Computed values

Compound & Space group & Case & Theory & Remark & Result \\
\hline
Tl$_3$Ca (111) & Pm-3m & 16.5 Å thick & r2SCAN meta-GGA & - & mean NN distance 3.347 angstrom; height difference between the highest and lowest nuclei in the film 14.07 angstrom; closest atom–atom distance 3.312 angstrom \\
PdIrBaO$_6$ (11-20) & P312 & 10.5 Å thick & HSE06 hybrid DFT & doubtful & theoretical minimum direct band gap 0.939 eV \\
Bi$_2$PdZr$_6$ & P31m & Cd replacing Bi, 1/6 substitution & HSE06 hybrid DFT & - & DOS near E$_F$ (about ±0.4 eV) 0.593 states/eV per atom \\
Al$_4$Cu$_3$Ru & P4/mmm & neutral missing Cu atom (site 2 of 3), 32-atom supercell & r2SCAN meta-GGA & - & DOS near E$_F$ (about ±0.4 eV) 0.330 states/eV per atom \\
Ti$_4$BaO$_6$ & P4/mmm & Bi replacing Ti (4-fold site), 1/12 substitution & r2SCAN meta-GGA & - & lattice constant c 8.246 angstrom; mean distance between the dopant and its 4 nearest neighbours 2.375 angstrom; ΔV$_{atom}$/V$_{atom}$ 3.601 % \\
Bi$_3$AgO$_4$Br$_2$ (110) & Amm2 & 7.8 Å thick & DFT (PBEsol) & - & mean NN distance 2.320 angstrom; height difference between the highest and lowest nuclei in the film 6.809 angstrom; closest atom–atom distance 2.073 angstrom \\
orthorhombic MoSrO$_3$ & - & - & PET-OMat-S (machine-learned potential) & - & volume 13.3 Å^3/atom \\
NiPt$_2$Ti$_3$Si$_3$ (11-20) & P3m1 & 4.1 Å thick & PET-OMat-S (machine-learned potential) & - & surface energy per unit area 1.94 J/m^2 \\
AlNi$_4$Y$_2$Si$_3$ & P-4m2 & - & mTASK & - & DOS near E$_F$ (about ±0.4 eV) 0.504 states/eV per atom \\
MnMg$_2$I$_4$Br$_2$ & C2/m & - & rVV10 & - & Voigt–Reuss–Hill shear modulus 9.99 GPa; VRH Young's modulus 25.74 GPa; highest Gamma-point phonon wavenumber of the calculated cell 239.4 cm^-1; highest spin moment of any atom 4.495 Bohr magnetons; enthalpy of mixing ΔH$_{mix}$ from the P-31m end members Mg$_2$MnI$_6$ and Mg$_2$MnBr$_6$ 7.968 meV atom⁻¹; Voigt-Reuss-Hill Poisson ratio ν$_{VRH}$ 0.288 \\
IrRuMgGe & F-43m & Li replacing Mg, 1/8 substitution & MACE-MPA-0 (machine-learned potential) & - & ΔE$_{sub}$ 0.13 eV \\
PtMnGe (11-20) & P-6m2 & 4.2 Å thick & PBEsol+SOC & - & E$_{vac}$ − E$_F$ 4.72 eV \\